Compound & Symmetry & System & Functional & Remark & Result \\
\hline
HgCdO2 & R-3m & F dopant on an O site (FO) & r²SCAN with HSE06 band edges & further charges may be stable & transition level above valence band (+1/0) 1.63 eV; transition level below conduction band (+1/0) 0.29 eV \\
pre-perovskite PbTiO3 & - & antisite Pb on the Ti sublattice (PbTi) & DFT-HSE06 & - & transition level above valence band (0/-2) 2.38 eV; transition level below conduction band (0/-2) 1.13 eV \\
SnGeS3 & P21/c & N dopant on a S site (NS), Wyckoff position 4e at (0.05, 0.68, 0.92) & r²SCAN+rVV10 with HSE06 band edges & further charges may be stable & transition level above valence band (0/-1) 0.19 eV; transition level below conduction band (0/-1) 1.98 eV \\
Sr3AlSb3 & Cmce & Li dopant on a Sr site (LiSr), Wyckoff position 8f (0, 0.19, 0.15) & r²SCAN+rVV10 with HSE06 band edges & - & transition level above valence band (0/-1) 0.03 eV; transition level below conduction band (0/-1) 1.00 eV \\
RbBe2P3O10 & C2/c & H interstitial defect (H_i) & DD-RSH-CAM & - & transition level above valence band (+1/-1) 6.39 eV; transition level below conduction band (+1/-1) 4.42 eV \\
ZrSiO4 & I41/amd & N on O's site next to Y on Zr's site & DFT-r2SCAN & N_O–Y_Zr(+4) may not be converged; the host may rearrange around N_O–Y_Zr(+1); the host may rearrange around N_O–Y_Zr(+4) & transition level above valence band (+4/+1) 0.45 eV \\
Sr2Bi2O2Se3 & C2/m & Sn dopant on a Bi site (SnBi) & r²SCAN with HSE06 band edges & further charges may be stable & transition level above valence band (+1/-1) 0.48 eV; transition level below conduction band (+1/-1) 1.21 eV \\
HgBeTe2 & I-42d & N dopant on a Te site (NTe) & r²SCAN+rVV10 with HSE06 band edges & - & transition level above valence band (0/-1) 0.02 eV; transition level below conduction band (0/-1) 1.88 eV \\
α-Li5AlO4 & - & N dopant on an O site (NO), on the 8c site with fractional coordinates (0.01, 0.51, 0.75) & DFT-HSE06 & - & transition level above valence band (+1/0) 1.45 eV; transition level below conduction band (+1/0) 5.18 eV; transition level above valence band (0/-1) 3.25 eV; transition level below conduction band (0/-1) 3.38 eV \\
hexagonal GaN & - & complex of a Cd dopant on a Ga site and a P dopant on a N site (CdGa–PN) & DFT-HSE06 & Cd_Ga–P_N(+5) can rearrange into a lower defect; Cd_Ga–P_N(+5) may not be converged; Cd_Ga–P_N(+4) can rearrange into a lower defect; Cd_Ga–P_N(+4) may not be converged; Cd_Ga–P_N can rearrange into a lower defect & transition level above valence band (+5/+4) 0.51 eV; transition level below conduction band (+5/+4) 2.69 eV \\
Li8PbO6 & R-3 & antisite Li on the Pb sublattice (LiPb) & r²SCAN with HSE06 band edges & - & transition level above valence band (-2/-3) 2.67 eV; transition level below conduction band (-2/-3) 1.41 eV \\
K2NiF4-type Ca2SiO4 & - & O vacancy defect (VO), on the 4c site with fractional coordinates (0, 0.5, 0) & DFT-HSE06 & further charges may be stable & transition level above valence band (+2/+1) 3.41 eV; transition level below conduction band (+2/+1) 2.72 eV; transition level above valence band (+1/0) 3.68 eV; transition level below conduction band (+1/0) 2.45 eV \\